First-principles data

compound & symmetry & case & theory & negative of the reaction energy for H₂S uptake [eV per molecule] & gravimetric H₂S uptake in the first step [%] \\
\hline
FeNiSi₄ & P4/mmm, #123 & species: H2S & r²SCAN & 0.84 & 22.5 \\
NiAs-type PtSn & P63/mmc & species: H2S & r²SCAN & 0.49 & 10.9 \\